{"formula": "GaAs(110) fully covered by OH on the top Ga sites and H on the top As sites, one per site", "case": "reaction O-H* + TiCl4 → O-TiCl3* + HCl (first ligand exchange), periodic surface cell, 1.35 nm²", "xc": "transition-state theory on ωB97M-V//r2SCAN+rVV10", "remark": "r2SCAN+rVV10 missed its lab check on barriers; a lower path may exist", "log10[k(100 °C)/s⁻¹], starting from the adsorbed state": 5.0, "log10[k(200 °C)/s⁻¹], starting from the adsorbed state": 6.7, "log10[k(300 °C)/s⁻¹], starting from the adsorbed state": 7.8, "log10[k(400 °C)/s⁻¹], starting from the adsorbed state": 8.6}
{"formula": "clean GaP(110) surface", "case": "etch step *GaF2 + HF(g) → *GaF2-F + H (on 1 P), where F is shared with Ga (HF splitting its H-F bond; once the site has reacted with 2 HF), 1.25 nm^2 surface supercell", "xc": "transition-state theory on RPBE//r2SCAN+rVV10", "remark": "not checked against measurements; a barrierless path may exist", "log10 of the rate coefficient in s⁻¹ for crossing the activation barrier from an intermediate, 25 °C": 1.8, "log10 of the rate coefficient in s⁻¹ for crossing the activation barrier from an intermediate, 250 °C": 6.4, "log10 of the rate coefficient in s⁻¹ for crossing the activation barrier from an intermediate, 600 °C": 8.8}
{"formula": "AlN(10-10) fully covered by NH2 on the top Al sites and H on the top N sites, one per site", "case": "reaction N-H* + N-Ga(NH2)2* → (N)2Ga(NH2)* + NH3 (condensation; following N-H* + GaMe3 → N-GaMe2* + CH4 and then N-GaMe2* + NH3 → N-GaMe(NH2)* + CH4 and then N-GaMe(NH2)* + NH3 → N-Ga(NH2)2* + CH4; the grafted Ga is bonded to one N and one NH2 of the surface), periodic surface cell, 0.93 nm²", "xc": "transition-state theory on ωB97M-V//r2SCAN+rVV10", "remark": "not checked against measurements; the products lie above the transition state", "log10 of the rate constant in s⁻¹ at 100 °C": 0.4, "log10 of the rate constant in s⁻¹ at 200 °C": 3.0, "log10 of the rate constant in s⁻¹ at 300 °C": 4.6, "log10 of the rate constant in s⁻¹ at 400 °C": 5.8}
{"formula": "(0001) surface of β-Si3N4 terminated by NH2 (6.0 nm⁻²) and NH (6.0 nm⁻²)", "case": "etch step (*N)2(*NH)ZrF + HF(g) + H2O(g) → (*N)2ZrF2···*NH2 + H2O(g) (HF adding across the Zr-N back bond (to *NH), with H2O as the proton's relay; Zr in place of the reacting Si atom; the site also has a dative bond to *NH), supercell cross-section 1.50 nm²", "xc": "transition-state theory on HSE06-D3(BJ)//r2SCAN+rVV10", "remark": "r2SCAN+rVV10 missed its lab check on barriers; a proton is already shared or passed in the adsorbed state", "log base 10 of the per-second reaction rate constant of the adsorbed species at 25 °C": 2.4, "log base 10 of the per-second reaction rate constant of the adsorbed species at 250 °C": 6.6, "log base 10 of the per-second reaction rate constant of the adsorbed species at 600 °C": 8.7}